DFT results

compound	space group	functional	remark	result
Sc₂Au₆Zn	P4₂/mnm, tetragonal	r²SCAN	-	volume-normalized absorption cross section of a small nanosphere in water (400–700 nm) 22 μm²/μm³; volume-normalized absorption cross section of a small nanosphere in water (700–1350 nm) 3.9 μm²/μm³
Zr₂Ir₃Al	P6₃/mmc, hexagonal	r²SCAN	-	Al quadrupolar coupling constant C_Q (absolute value) 9.66 MHz; highest ν_NQR(Al) 2.90 MHz
Ca3Ni2Ga4	C2/m	r²SCAN	metallic, and in good metals electrons carry most of the heat	Pugh's ductility index (B/G) 1.88; longitudinal speed of sound 4.75 km/s; transverse acoustic velocity 2.65 km/s; average speed of sound 2.95 km/s; Debye temperature T_D 322 K; κ_L,min 0.75 W/mK
CaTiO(PO₄)	C2/c, monoclinic	r2SCAN+U	-	effective hole mass along a direction tilted 8° from the normal to the b–c plane 4.5 m_0
LaTl₂Sn	P4/mmm, tetragonal	r²SCAN	-	CIE L* 86; redness (a*) 0.00; CIELAB b* 7; C* value in CIELAB color space 7
C₁₅H₁₂Br₂O₃	P-1, triclinic	r2SCAN+rVV10	-	splitting of the top two valence bands 0.07 eV
Zr4SnC3	P63/mmc	HSE	-	calculated band-gap energy 0.00 eV
Y₅GeTe₅	C2/m, monoclinic	r2SCAN+rVV10	-	ρλ along the worst axis 51.8 ×10⁻¹⁶ Ω m²
K₂Mg(SO₄)₂·2H₂O	P-1, triclinic	r²SCAN	-	average atomic basin volume of potassium from Bader analysis 18.7 Å3; average atomic basin volume of magnesium from Bader analysis 4.7 Å3; average atomic basin volume of hydrogen from Bader analysis 1.6 Å3; average atomic basin volume of sulfur from Bader analysis 3.5 Å3; average atomic basin volume of oxygen from Bader analysis 16.1 Å3
Y2Ni4InGe3	P-4m2	r²SCAN	-	volume-normalized absorption cross section of a small nanosphere in water (400–700 nm) 22 μm²/μm³; volume-normalized absorption cross section of a small nanosphere in water (700–1350 nm) 7.6 μm²/μm³
Sn₃(PO₄)F₃	R3, rhombohedral	r²SCAN	-	electric field gradient V_zz at Sn -25.2 ×10²¹ V/m²; EFG asymmetry parameter η at the Sn site 0.33; electric field gradient V_zz at P 0.146 ×10²¹ V/m²; EFG asymmetry parameter η at the P site 0.00; electric field gradient V_zz at F 10.6 ×10²¹ V/m²; EFG asymmetry parameter η at the F site 0.22
LiGdCu2F8	I422	r2SCAN+U	-	number of electrons in occupied 2p states per F atom 5.7; F 2p-band center vs. VBM (occupied states) -2.44 eV